First-principles data

According to TM, SrAlBi₂ [P4/mmm, #123] has a V/N of 28.3 Å³/atom.

At the DFT-PBEsol level, Ta₄Au [Fmmm, #69] (ε_biax = +1.6% in the (001) plane) shows a V/N of 17.7 Å³/atom.